compound, case, method, remark, result
Sn_Ga point defect close to the interface of amorphous Al2O3 on amorphous InGa3Zn2O8, "1.1 Å into the amorphous InGa3Zn2O8 from interface 1, at a site bonded to 4 O", r2SCAN, one site in one model; shallow levels aren't counted, stable charge q between the valence and conduction band edges of a-InGa3Zn2O8 1 e
amorphous InGaZnO4 with a low mass density of 4.75 g cm⁻³, "O atom (neighbours Ga at 1.90 Å (which has 4 O), Zn at 1.97 Å (4 O), In at 2.16 Å (5 O), In at 2.42 Å (5 O)), defect-free, quenched sample 5, 1 eV broadening, energy scale calibrated to ZnO's measured peak", r²SCAN with half a core hole, not checked against measurements; a learned potential made the glass, absolute height of the 1st of 4 peaks in the oxygen K-edge absorption spectrum 0.99 Mb; O K-edge XAS intensity at the top of peak 2 of 4 (as a cross section) 1.00 Mb; maximum cross-section of the 3rd of 4 peaks in the O K-edge absorption spectrum 0.94 Mb; σ_abs at the 4th of 4 O K-edge maxima 0.50 Mb
clean InAs(110), "reaction PH3(g) → PH2* + H* (dissociative adsorption; PH2 goes to the In atom and H to the As atom) at two bonded surface atoms (bare In and bare As), 1.57 nm² cell", r²SCAN+rVV10, -, "q_B(reacting As, TS) -0.67 e; q_B(reacting In, TS) 0.82 e; q_B(reacting P, TS) 0.79 e; q_B(reacting H, TS) 0.01 e"
Si0.5Ge0.5(100)-(2×1) slab whose dimer atoms each carry one Cl, "N atom (in C8H24HfN4; bonded to 2 C and Hf, and to Si of the surface) of reacted Hf(NMe2)4 (turned into C8H24ClHfN4 (with Cl from the slab, on Si)), coverage 0.82 per nm²", r²SCAN ΔSCF on r²SCAN+rVV10 geometries, "its lab check passed, but had no case like this; one random arrangement of the alloy; other products may be lower", "N 1s BE (vs. E_vac of the adsorbate-free surface, one-point calibration to experiment) 404.45 eV"
4.9 nm⁻² single-silanol α-cristobalite SiO2(101) modified by 4.9 nm⁻² HF, "recoil ejection of F from the surface, kick along the outward normal to the F atom, which has no covalent bonds to the surface and lies 1.97 Å below the highest atom, 1.63 nm² cell at 0 K, one trajectory after a recoil of 3.608 eV, the departing fragment being the kicked atoms with any ligands that hung on them, less any that have broken away", r²SCAN molecular dynamics, "may be off, as the trajectory didn't conserve energy well", normal kinetic energy of the departing fragment at 98.86 fs 0.90 eV; normal kinetic energy of the departing fragment at 115.78 fs 0.78 eV; normal kinetic energy of the departing fragment at 133.27 fs 0.86 eV; normal kinetic energy of the departing fragment at 151.78 fs 0.73 eV; normal kinetic energy of the departing fragment at 172.07 fs 0.59 eV
bare monoclinic ZrO2(-111), "O atom (bonded to C, and to Zr of the surface; O-C 1.19 Å, O-surface Zr 2.37 Å) of intact adsorbed CoCp(CO)2, coverage 0.75 per nm²", r²SCAN ΔSCF on r²SCAN+rVV10 geometries, "its lab check passed, but had no case like this; less sure, as electrons probably drifted into a level that the hole pulls down", "O 1s BE (vs. E_vac of the adsorbate-free surface, one-point calibration to experiment) 538.02 eV; O 1s binding energy shift relative to the substrate peak 2.87 eV; screening component of the substrate-referenced oxygen 1s binding-energy shift 0.70 eV"
a single Bi adatom at an A step (with a square microfacet) of Zn(0001), -, transition-state theory on RPBE with r²SCAN+rVV10's prefactor, "the same calculation in r2SCAN+rVV10 missed its lab check on barriers; only a scale, as the barrier is under 3 kT", jump rate per path over the step edge to the lower terrace at 25 °C 2.3e+11 s⁻¹; jump rate per path over the step edge to the lower terrace at 100 °C 3.4e+11 s⁻¹; jump rate per path over the step edge to the lower terrace at 250 °C 5.1e+11 s⁻¹; jump rate per path over the step edge to the lower terrace at 400 °C 6.3e+11 s⁻¹
In-Zn-O in the amorphous phase (In:Zn at. ratio 1:2), "Zn atom (bonded to 4 O; 3.55 Å from the defect) at an O vacancy holding one H (charge -1; as H on metal; the missing O was bonded to 2 In and 2 Zn; nearest metals In at 1.9 Å, Zn at 2.1 Å, Zn at 2.1 Å, In at 2.2 Å and Zn at 3.5 Å)", r2SCAN, "such values missed their lab check; a learned potential made the glass; it may ionize in a larger cell; metals trap two of the electrons, and in HSE06 such forms are almost never as stable as charge +1", C_Q(⁶⁷Zn) 21.0 MHz; EFG asymmetry parameter η 0.53